r2SCAN+SOC predicts that KLiRbIrH₆ [F4̄3m, no. 216] has a cell volume per atom of 14.2 Å^3/atom.
PBEsol predicts that ZrVB₄ [Immm, no. 71] has a polycrystalline P-wave velocity of 10.00 km/s, a transverse wave speed cT in a polycrystalline solid of 6.374 km/s and a θD from the mean sound velocity of 1004 K.